Calculated properties

Within transition-state theory on optB88-vdW//r²SCAN+rVV10, the reaction O-[C3H9Si]* + MoO2Cl2 → O-MoOCl2(O[C3H9Si])* at a full inhibitor layer of (dimethylamino)trimethylsilane (bound by SiMe3(NMe2) + H* → SiC3H9* + C2H7N; 2.8 per nm²) on amorphous SiO2 surface with an OH density of 4.1 nm⁻² (A = 1.45 nm², P = 10 Pa) (remark: not checked against measurements; an unconfirmed saddle; one patch of a glass that a learned potential made; the slab has a lower form; with estimated vibrations) is found to have a log10 of the rate constant of the reaction from the adsorbed state in s⁻¹ (400 °C) of 0.9.

The reaction C5H7O2* + H* → Hacac at a full inhibitor layer of acetylacetone (enol) (bound by Hacac + OH* → C5H7O2* + H2O; 2.8 per nm²) on Cu2O(100) with 5.6 bridging OH per nm² (a model of copper's native oxide) (1.43 nm² cell) was studied in transition-state theory on rev-vdW-DF2//r²SCAN+rVV10 (remark: r2SCAN+rVV10 missed its lab check on layers' densities and losses; the saddle may be that of another motion), where its log10 of the net rate per site in s⁻¹, ignoring competing reactions (150 °C) equals -12.4, its log10 of the net rate per site in s⁻¹, ignoring competing reactions (250 °C) equals -6.4, its log10 of the net rate per site in s⁻¹, ignoring competing reactions (350 °C) equals -2.5 and its log10 of the net rate per site in s⁻¹, ignoring competing reactions (450 °C) equals 0.2.

an isolated pair of neutral N and Rh atoms (lowest electronic state found, classical scattering by the repulsive part of the potential, by centre-of-mass energy) was studied in scalar-relativistic MP2 (remark: not checked against measurements; far from CCSD(T), as second order isn't enough), where its momentum-transfer cross section (at 100 eV) equals 2.36 Å², its momentum-transfer cross section (at 300 eV) equals 1.49 Å², its momentum-transfer cross section (at 1000 eV) equals 0.762 Å² and its momentum-transfer cross section (at 3000 eV) equals 0.341 Å².

Si-site Ti next to Si-site B in β-trisilicon tetranitride (P6_3/m) (charge -1, Cs symmetry, local vibrational mode: the 3rd highest of 3, mostly of atoms other than the defect's B, in a phonon gap) was studied in RPBE at r²SCAN's lattice (remark: its lab check passed, but had no case like this; may lie within the host's longitudinal optical band), where its harmonic wavenumber equals 775 cm-1.

Within HSE06-D3(BJ)//r²SCAN+rVV10, the reaction SiMe3Cl → SiMe3* + Cl* (dissociative adsorption) on bare Si(100), with buckled dimers (p(2×2)) (1.18 nm² cell) (remark: r2SCAN+rVV10 missed its lab check on barriers) is found to have an activation barrier (from the adsorbed state) of 0.34 eV, a transition-state energy (relative to the separated reactants) of -0.49 eV, a reverse barrier of 1.95 eV and an overall barrier (largest rise from any state to a later one) of 0.34 eV.

Within r²SCAN+SOC, MgIn (P4/mmm) (remark: not checked against measurements) is found to have a product ρλ of resistivity and mean free path (constant mean free path, along a) of 7.92 ×10⁻¹⁶ Ω m², a product ρλ of resistivity and mean free path (constant mean free path, along c) of 8.84 ×10⁻¹⁶ Ω m² and a product ρλ of resistivity and mean free path (constant mean free path, averaged over directions) of 8.21 ×10⁻¹⁶ Ω m².

V_O in a-In-Ga-O (In:Ga = 1:2) (180-atom supercell, sample 8, E_F at the CBM, referenced to ½O2) was studied in r2SCAN (remark: a learned potential made the glass; not checked against measurements), where its formation energy at the most stable site (charge 0) equals 2.77 eV.

wurtzite ZnO alloyed with Mg at 50% of the cation sites (cell and ions relaxed to zero stress, single Zn24Mg24O48 SQS cell) was studied in r²SCAN+rVV10, where its density equals 4.311 g/cm³, its effective polar phonon frequency (perpendicular to c) equals 463 cm-1 and its effective polar phonon frequency (along c) equals 419 cm-1.

Within RPBE + Boltzmann transport, Heusler MgNi2In (Fm-3m) (remark: the same calculation in r2SCAN missed its lab check) is found to have an electron mean free path at 295 K, as ρλ over the phonon-limited resistivity of 11.1 nm and a current-weighted electron mean free path at 295 K of 14.4 nm.

The etch step Cl2(g) → 2 Cl (each on 1 Zr) (Cl2 breaking its Cl-Cl bond) on ZrN (100) surface, no adsorbates (surface area of 1.36 nm² per cell) was studied in rev-vdW-DF2//r²SCAN+rVV10 (remark: not checked against measurements; its electronic state is in doubt), where its reaction energy (from the separated reactants to the product) equals -6.31 eV.

the gas-phase dissociative electron attachment e⁻ + AsH2(NHMe) → AsH2⁻ + NHMe was studied in ωB97M-V//ωB97X-D3(BJ) (remark: not checked against measurements), where its thermochemical threshold energy at 0 K equals 1.30 eV.

Within r²SCAN molecular dynamics, the recoil ejection of W from the surface of bare W(100) (kick along the outward normal to the W atom, which has 9 W-W bonds to the surface and is outermost, 0.80 nm² cell at 0 K, one trajectory after a recoil of 8.911 eV) is found to have a kinetic energy of the W along the normal (at 17.16 fs) of 7.82 eV, a kinetic energy of the W along the normal (at 37.05 fs) of 5.98 eV, a kinetic energy of the W along the normal (at 60.09 fs) of 4.33 eV, a kinetic energy of the W along the normal (at 82.45 fs) of 3.24 eV, a kinetic energy of the W along the normal (at 114.15 fs) of 2.21 eV and a kinetic energy of the W along the normal (at 150.06 fs) of 1.49 eV.

Cl-covered Pd(110) at a coverage of 14.0 Cl atoms/nm², starting from the clean surface (surface area of 0.86 nm² per cell) was studied in r²SCAN+rVV10 (remark: a rebuilt layer, which a real surface needn't reach; its electronic state is in doubt; r2SCAN+rVV10's magnetism here may be an artefact), where its mean Bader charge before the modification (surface Pd bonded to 1 Cl of the added atoms) equals 0.00 e, its mean Bader charge after the modification (surface Pd bonded to 1 Cl of the added atoms) equals 0.12 e, its mean length of the intact back bonds to Pd before the modification (surface Pd bonded to 1 Cl of the added atoms) equals 2.753 Å and its mean length of the intact back bonds to Pd after the modification (surface Pd bonded to 1 Cl of the added atoms) equals 2.761 Å.

the aqueous cleavage of the Si-O bond of Si(OH)-O at a bridgehead of the cage Si(OSiH2O)3SiH (a cluster model of SiO2) by HF with H3O⁺ (3 additional explicit water molecules, 1 M preassociated etchant, associative pathway) was studied in ωB97M-V/C-PCM//B3LYP-D4 (remark: this method missed its lab check), where its Gibbs energy of the reactant complex relative to the separated reactants (25 °C) equals 33.4 kJ/mol, its Gibbs energy of the first transition state relative to the separated reactants (Si-F forms and H transfer, 25 °C) equals 81.8 kJ/mol, its Gibbs energy of the intermediate relative to the separated reactants (adduct, 25 °C) equals 67.4 kJ/mol, its Gibbs energy of the second transition state relative to the separated reactants (Si-O breaks and H transfer, 25 °C) equals 66.1 kJ/mol and its Gibbs energy of the product complex relative to the separated reactants (25 °C) equals 4.1 kJ/mol.

oxygen vacancy (V_O) in the vicinity of the HfO2/Si(001) interface (depth 3.8 Å in a-HfO2 from interface 1, top Si(001) face/HfO2, site bound to 4 Hf) was studied in HSE06 (remark: one site in one model; shallow levels aren't counted; a lower structure may be missing), where its stable charge across the gap of Si equals 2 e.

the gas-phase dissociative electron attachment e⁻ + Rh(Me-amd) → Rh⁻ + Me-amd (Me-amd: N,N'-dimethylacetamidinato) was studied in ωB97M-V//ωB97X-D3(BJ) (remark: not checked against measurements; a ground state's spin is unsure; an atom's spin-orbit lowering may be too small), where its thermochemical threshold energy at 0 K equals 2.01 eV.

CH3CH2CH2C(a) → CH3CH2CHC(a) + H(a) on the Si-terminated (111) face of TiSi2, Strukturbericht C54 was studied in optB88-vdW//rev-vdW-DF2 (remark: not checked against measurements), where its reaction energy (each species adsorbed separately) equals 0.07 eV.

An O atom (bonded to 2 In and 1 Ga at 1.88 to 2.17 Å) in a-InGaZnO (In:Ga:Zn = 4:2:3) (quenched, defect-free, sample ID 4) was studied in r2SCAN (remark: such values missed their lab check; a learned potential made the glass), where its quadrupole coupling C_Q of ¹⁷O equals 4.06 MHz and its field-gradient asymmetry η equals 0.41.

Within RPBE on rescaled r²SCAN geometries, the Ti-O pair (Ti on Ir's site and O off-centre on a vacant Ir site) in Ir (iridium) (Fm-3m) (separated by 4.56 Å, their lattice sites by 3.85 Å, no host atom adjacent to both, 3 Ir around O, 108-site supercell) (remark: the same calculation in r2SCAN missed its lab check on indium's pairs in Cu and Ag; may include binding to the vacancy beside O; the interaction reaches far, so further shells and periodic images may matter) is found to have a binding energy (positive if they attract) of -0.151 eV.

Within DLPNO-CCSD(T)/CBS//B3LYP-D4 plus ωB97M-V/SMD solvation, the aqueous cleavage of the Si-Si bond of SiH(OH)-SiH2 in the ring SiH(OH)(SiH2)3 (a cluster model of amorphous silicon) by OH⁻ (associative attack at 1 molar etchant, with 3 more water molecules included explicitly) (remark: this method missed its lab check) is found to have a Gibbs energy of the reactant complex relative to the separated reactants (25 °C) of -21.8 kJ/mol, a Gibbs energy of the first transition state relative to the separated reactants (Si-O forms, 25 °C) of 35.9 kJ/mol, a Gibbs energy of the first intermediate relative to the separated reactants (adduct, 25 °C) of -6.2 kJ/mol, a Gibbs energy of the second transition state relative to the separated reactants (Si-Si breaks, 25 °C) of -4.1 kJ/mol, a Gibbs energy of the second intermediate relative to the separated reactants (with the bond broken and a new group on the center, 25 °C) of -57.5 kJ/mol and a Gibbs energy of the third transition state relative to the separated reactants (2 H transfers, 25 °C) of -34.1 kJ/mol.

Within harmonic transition-state theory on RPBE//rev-vdW-DF2, Ti(NH2)I2* → TiI2* + NH2* on N/Ti-terminated TiN(100) is found to have a log10 of the forward rate constant in s⁻¹ (200 °C) of -1.9, a log10 of the forward rate constant in s⁻¹ (300 °C) of 0.6, a log10 of the forward rate constant in s⁻¹ (400 °C) of 2.4 and a log10 of the backward rate constant in s⁻¹ (300 °C, per site at unit coverages) of 9.7.

Within HSE06 ΔSCF on r²SCAN geometries, a Zn atom (neighbours O at 1.85 and 1.96 Å; H at 1.55 Å; nearest metal In at 3.24 Å; 1.55 Å from the defect) at interstitial H (charge -1; as H on metal; nearest metals Zn at 1.6 Å, In at 2.5 Å, Zn at 2.7 Å, Zn at 3.0 Å and In at 3.1 Å) in amorphous InGaZnO4 of low density (4.75 g/cm³) (remark: not checked against measurements; a learned potential made the glass; usually not the lowest form at this charge; includes a lasting rearrangement of the glass; without the cell's charged background, about 0.2 eV higher per unit of positive charge) is found to have a core-level Zn 2p binding-energy shift (relative to its element's mean in the defect-free film) of 0.69 eV.

Al at the Σ9 (221)[1-10] symmetric tilt grain boundary in fcc Rh (substitutional (Rh replaced), solute loading 4.62 atoms per nm²) was studied in PBEsol + Landauer transport (remark: the same calculation in r2SCAN missed its lab check on pure metals' clean boundaries; may not be converged), where its specific resistance added to the clean boundary's equals 0.269 fΩ m², its specific resistance equals 0.676 fΩ m², its mean electron reflection probability equals 60.2 % and its Landauer conductance per area equals 0.8913 ×10¹⁵ S/m².

Te at a substitutional site in Mo (molybdenum) (Im-3m) was studied in LAK + defect scattering theory, where its residual resistivity in the dilute limit equals 7.47 μΩ cm per at.%.